Calculated properties

crystal  space group  case  theory  remark  result
(1 1 0) Fe<sub>5</sub>Al<sub>4</sub>Si surface  P4/mmm, #123  6.0 Å film  vdW-DF2  -  calculated band gap 0.00 eV
Ni<sub>3</sub>CuAl<sub>4</sub>  Im-3m, #229  neutral nickel monovacancy, 32-atom cell  r²SCAN  -  average outward displacement of the defect's nearest neighbors -0.035 Å; maximum atomic displacement in the host lattice 0.035 Å
(0 1 0) Pb<sub>3</sub>SeTe<sub>2</sub> surface  C2/c, #15  13.4 Å film  r²SCAN  -  ionization energy 4.88 eV
(1 0 0) Mg<sub>5</sub>STe<sub>4</sub> surface  I-4m2, #119  9.0 Å film  r²SCAN  doubtful: the cells may differ in a second way, such as a distortion that only some of them made, so their differences needn't come from the stated change  calculated band gap 2.98 eV